First-principles data

Crystal, Space group, Method, Magnetization M [μB per atom]
orthorhombic ScCuBaS3, "Cmcm, orthorhombic", HSE06, 0.0